Task: estimate the LDA result for Ga2InO6Sc (R3) (-1.5% biaxial strain in the (0001) plane, other dimensions held).
Answer: effective mass of electrons 0.32 m_0

Task: estimate the PBE result for AsLiO6Zr2 (P4/mmm).
Answer: effective mass of electrons 0.43 m_0

Q: What does LDA give for C6Si5Sn (P3m1)?
A: The effective mass of electrons is 0.44 m_0.

Task: estimate the LDA result for CaLa2O6Ti (P2_1/c) (+1.5% uniaxial strain along [010], other dimensions held).
Answer: effective mass of electrons 1.54 m_0

Q: What does r²SCAN give for YScIn2N4 (Pm) (-1.5% biaxial strain in the (001) plane)?
A: The effective mass of electrons is 0.30 m_0.

Q: What does r²SCAN give for Bi2GeSb2Te7 (P3m1) (-1.5% biaxial strain in the (0001) plane) (remark: doubtful: the result may have an error that comes from the set-up or the analysis)?
A: The effective mass of electrons is 0.10 m_0.

Task: estimate the PBEsol result for O12Si3Sn2Ti (P2) (+2% biaxial strain in the (100) plane).
Answer: effective mass of electrons 0.90 m_0

Task: estimate the PBEsol result for AlAsIn2P2 (P3m1).
Answer: effective mass of electrons 0.07 m_0

Q: What does r²SCAN give for LaNbO4 (Cmmm)?
A: The effective mass of electrons is 0.82 m_0.

Q: What does PBE+D3(BJ) give for Hf2S8SnTi (Cm) (-3% biaxial strain in the (100) plane)?
A: The effective mass of electrons is 0.47 m_0.

Task: estimate the r²SCAN result for TaNbSb2O10 (Pm).
Answer: effective mass of electrons 0.55 m_0

Task: estimate the PBEsol+D3 result for MgO (Fm-3m) (+3% uniaxial strain along [111], other dimensions held).
Answer: effective mass of electrons 0.32 m_0

Task: estimate the PBE result for N2ScY (P3m1).
Answer: effective mass of electrons 0.74 m_0

Task: estimate the r²SCAN result for O5SnW (Cm) (at 2.5 GPa).
Answer: effective mass of electrons 1.71 m_0

Task: estimate the optB88-vdW result for Se3W (P4/ncc) (-1% biaxial strain in the (001) plane).
Answer: effective mass of electrons 0.36 m_0

Task: estimate the LDA result for Mg3SSe2 (Imm2).
Answer: effective mass of electrons 0.19 m_0